First-principles data

| Compound | Space group | Theory | Result | measured |
|---|---|---|---|---|
| BiGeTe3 | P-31m | r2SCAN+rVV10 | electron eff. mass (ab plane) 0.22 m_0; electron m* (∥ c) 0.17 m_0 | - |
| NiRhF6 | P312 | r2SCAN+U | electron m* (∥ c) 4.8 m_0 | - |
| BaRuOF4 | Pbcm | DFT (r2SCAN) | electron m* (∥ c) 27 m_0; me* along a 40 m_0 | - |
| AcH2F6 | C2/m | DFT (r2SCAN) | me*[010] 16 m_0; electron effective mass at 24° from the normal to the ab plane 32 m_0; electron effective mass me* at 5° to [10−1] 41 m_0 | - |
| Cs2EuBr4 | I4/mmm | r2SCAN+rVV10 | electron eff. mass (ab plane) 0.38 m_0; electron m* (∥ c) 3.2 m_0 | - |
| CaZnAs | C2/m | DFT (r2SCAN) | me*[010] 0.26 m_0; electron m* at 8° relative to the a axis 0.31 m_0; electron effective mass at 8° from the normal to the ab plane 2.5 m_0 | - |
| MnNbO4 | Pm | r2SCAN+U | me*[010] 1.2 m_0; electron m* at 4° relative to the c axis 3.8 m_0; effective electron mass at 4° to the a* axis 7.0 m_0 | - |
| In2Se3 | Cc | r2SCAN+rVV10 | conduction-band effective mass normal to the (001) plane 0.14 m_0; me*[010] 0.16 m_0; me* along a 0.17 m_0 | In2Se3 (phase not stated): electron mass 0.24 m_e |